crystal	space group	case	theory	result
CaNiZn	Imma, no. 74	at 3 GPa	PET-OMat-S (machine-learned potential)	volume 17 Å³ per atom
K₂NaCl₃	P3̄m1, no. 164	+1.5% biaxial strain in the (0001) plane	GGA-PBE	calculated band gap 4.9 eV